## LaScNpO6 (space group P-31c, no. 163)
r²SCAN results
bulk over shear modulus: 2.63
longitudinal sound speed: 5.42 km/s
transverse sound speed: 2.72 km/s
mean sound speed: 3.05 km/s
Debye temperature: 369 K
minimum lattice thermal conductivity: 1.0 W/(m K)

## Ag2V3SeS6 (space group Amm2, no. 38)
r²SCAN results
net magnetic moment: 0.00 μB per atom